{"compound": "trigonal Ga2 Ge1 O6 Zn1", "space_group": "P-3m1", "method": "BEEF-vdW", "bulk modulus B [GPa]": 63}
{"compound": "trigonal Hf1 La1 O6 P1", "space_group": "P312", "system": "in the LaHfSbO6 lattice", "method": "r²SCAN", "bulk modulus B [GPa]": 86}
{"compound": "tetragonal B2 P1 Sb1", "space_group": "I-42d", "system": "in the B2PAs lattice", "method": "r²SCAN", "bulk modulus B [GPa]": 226}
{"compound": "tetragonal Ir2 La3 Rh2 Zr1", "space_group": "P4mm", "method": "PET-OMAD-S (machine-learned potential)", "bulk modulus B [GPa]": 111}
{"compound": "trigonal Co3 Ga2 Ni1", "space_group": "P-3m1", "method": "PET-OMat-S (machine-learned potential)", "bulk modulus B [GPa]": 181}
{"compound": "tetragonal Sb4 Sc5 Te1", "space_group": "I4/m", "method": "PET-OMat-S (machine-learned potential)", "bulk modulus B [GPa]": 65}
{"compound": "orthorhombic Ca8 Cd1 Sn1 Zn6", "space_group": "Cmmm", "method": "PET-OMat-S (machine-learned potential)", "bulk modulus B [GPa]": 31}
{"compound": "monoclinic Co3 Fe1 Pt3", "space_group": "Cm", "method": "MACE-MPA-0 (machine-learned potential)", "bulk modulus B [GPa]": 220}
{"compound": "YCu4Ga", "space_group": "Cmmm", "method": "PBEsol", "bulk modulus B [GPa]": 122}
{"compound": "MnFeIn", "space_group": "Pnma", "method": "SevenNet-l3i5 (machine-learned potential)", "remark": "doubtful: it relaxed to a cell whose proportions differ from the given one's by over 8%", "bulk modulus B [GPa]": 82}
{"compound": "tetragonal Co4 Nb5 W1", "space_group": "P4/mmm", "method": "r²SCAN", "bulk modulus B [GPa]": 221}
{"compound": "LiNi2", "space_group": "Fd-3m", "method": "PBEsol", "bulk modulus B [GPa]": 119}